HfSi2 in Cmcm, interstitial O next to a vacancy of Si, vacancy on the 4c Si site whose nearest neighbor is Si at 2.58 Å by RPBE (remark: not checked against measurements) => formation energy relative to the most stable O site in the extreme Hf-rich limit, where a native defect has zero formation energy 0.78 eV, formation energy relative to the most stable O site in the extreme Si-rich limit, where a native defect has zero formation energy 1.27 eV, relative formation energy of O (most stable site = 0) at chemical potentials midway between the two limits 0.78 eV
(01-12) InF3, ligand transfer F* + SiCl4 → Cl* + SiFCl3, which hands Cl to a top In atom (originally bonded to 6 F), in-plane supercell area: 1.17 nm2 by ωB97M-V//r²SCAN+rVV10 (remark: r2SCAN+rVV10 missed its lab check on barriers; a more strongly bound state lies off this path) => maximum energy climb along the path through desorption, from any state to a later one 0.33 eV
Sr- and W-codoped o-ZrO2 (Pca2₁), Sr at 3.12% and W at 3.12% of the cation sublattice, zero external stress, one special quasi-random Zr30SrWO64 cell, domain-wall-free switching with interchange of the spacer and polar layers by r²SCAN+rVV10 (remark: this method missed its lab check; real films switch at far lower fields) => ideal coercive field from the steepest point of the switching energy profile, forward 8.0 MV/cm, intrinsic coercive field from the maximum slope of the switching path, backward 7.5 MV/cm
Ni(iPr-amd)2* -> Ni(CH3CH(CH3)NC(CH3)NC(CH3)CH3)(iPr-amd)* + H* on NiAl(110) (Al/Ni termination) precovered with 1.8 CH3CH(CH2)CH3 per nm², 1.64 nm² cell, iPr-amd: N,N'-diisopropylacetamidinate by harmonic transition-state theory on rev-vdW-DF2 (remark: this method missed its lab check on clean surfaces' barriers; any barrier to entering the layer is left out; may be too fast, as any rise to the separated fragments isn't counted) => log10(reaction probability per collision from the gas) at 300 °C, site blocking by the layer ignored -3.6
MgO(100), initially bare, with O swapped for 2 F at 5.7 nm⁻², recoil ejection of Mg from the surface, surface-normal outward recoil, E_r = 13.92 eV, Mg with 3 Mg-O / 2 Mg-F bonds to the surface, 2.27 Å below the topmost atom, lateral cell 1.41 nm², 0 K, one trajectory by r²SCAN molecular dynamics => magnetisation integrated within the Mg's atomic spheres at t = 5.19 fs 0.00 μ_B, magnetisation integrated within the Mg's atomic spheres at t = 10.67 fs 0.00 μ_B, magnetisation integrated within the Mg's atomic spheres at t = 15.71 fs 0.00 μ_B, magnetisation integrated within the Mg's atomic spheres at t = 22.75 fs 0.00 μ_B, magnetisation integrated within the Mg's atomic spheres at t = 31.33 fs 0.16 μ_B, magnetisation integrated within the Mg's atomic spheres at t = 39.81 fs 0.21 μ_B
tetragonal Ru2Al3 in I4/mmm, randomly distributed substitutional Ru on Al sites, 5% of Al sites or 3.0 defects per 100 total sites, initial magnetic moments parallel by DFT (PBEsol) (remark: relaxed without spin) => minimum Ru–Ru nearest-neighbor distance 2.43 Å, minimum interatomic distance r_min for Ru-Al pairs 2.48 Å, minimum Al–Al nearest-neighbor distance 2.66 Å
monoclinic HfO2(001)/amorphous SiO2 stack, O atom (bonded to 1 O at 1.44 Å and 2 Hf at 2.05 to 2.65 Å; 3.1 Å from the defect's centre; 0.3 Å into the monoclinic HfO2 from the interface) at Y on Hf's site (charge +1; 1.0 Å into the monoclinic HfO2 from the interface) in a stack by PBEsol ΔSCF on HSE06 geometries (remark: atoms' shifts narrowly missed their lab check; one small model of the interface; a final state kept from drawing electrons into an empty level) => O 1s binding energy shift with respect to the same atom without the defect 3.27 eV, initial-state contribution to the O 1s core-level shift relative to the same atom without the defect 3.11 eV, final-state component of the O 1s CLS vs. the same atom in the defect-free cell 0.16 eV
Ga2O3 glass, one Ne atom, at one cell's bottleneck, in a ring of 4 Ga and 4 O atoms, centred 2.03 Å from the nearest atom of the undisturbed glass, closest contact Ne to O 2.20 Å by r²SCAN on r²SCAN+rVV10 geometries (remark: not checked against measurements; a learned potential made the glass) => activation energy of permeability (peak of the lowest-barrier path across the glass, gas-phase reference) 2.37 eV, E_a for diffusion (highest transition state on the easiest route through the glass vs. the most stable site) 1.94 eV